Calculated properties

Compound & Space group & System & Functional & Remark & Result & measured \\
\hline
Ga$_{2}$NAs & P3m1 & -2.4% biaxial strain in the (0001) plane & r2SCAN & - & E$_{strained}$ − E$_{unstrained}$ 13.20 meV/atom; mean in-plane normal stress in the tension-positive convention -5.504 GPa & - \\
IrAl$_{5}$Cu & P-6m2 & +3% biaxial strain in the (0001) plane & PBE & doubtful & E$_{strained}$ − E$_{unstrained}$ 10.66 meV/atom & - \\
LuAgV$_{4}$O$_{12}$ & P-1 & +1% biaxial strain in the (001) plane & PBEsol & - & E$_{strained}$ − E$_{unstrained}$ 0.851 meV/atom; mean in-plane normal stress in the tension-positive convention 0.929 GPa & - \\
rock-salt lead selenide & - & - & PET-OMAD-S (machine-learned potential) & without LO-TO splitting & maximum zone-center phonon frequency (no LO-TO splitting) 50 cm⁻¹ & zone-centre TO phonon 44 cm⁻¹ (NaCl type, 77 K) \\